Computed values

PET-MAD-S 1.6 (machine-learned potential) gives a (11$\bar{2}$0) slab of rhombohedral SrCu$_{2}$Ga in R$\bar{3}$m (8.4 Å thick layer) a surface energy σ of 1.08 J/m^2.